DFT results

| compound | symmetry | case | method | result |
|---|---|---|---|---|
| Cu2O6OsTa | R-3, rhombohedral | - | r2SCANh | calculated energy gap 0.43 eV |
| AlCo2LaO5 | P4/n, tetragonal | - | r2SCAN+U | ρ_calc 5.51 g/cm³; energy relative to competing phases 197 meV/atom |
| Zn2MnWS6 | P1 | - | r2SCAN+rVV10 | largest local moment 3.04 μ_B; saturation magnetization 0.00 T; Fermi-level spin polarization magnitude 0.00 %; lowest energy among non-FM spin configurations, referenced to FM -36 meV per magnetic atom |
| SeSnTe | P21/m, monoclinic | (20-1) facet | r2SCAN+rVV10 | surface energy σ 0.30 J m⁻² |
| MnO2 | Pa-3, cubic | - | r2SCAN+U | modulus of rigidity 161 GPa; E 400 GPa |
| Mo2MnRu3Zn2 | Pn-3m | - | DFT (r2SCAN) | bulk elastic modulus 225 GPa |
| NbNi4O8Zn | R3m, rhombohedral | - | r2SCAN+U | cell volume per atom 10.7 Å^3/atom |
| Al9Ca4Mn3Y2 | P-3m1, trigonal | - | DFT (r2SCAN) | energy gain of the most stable spin configuration, collinear or otherwise, over ferromagnetic alignment 136 meV per magnetic atom |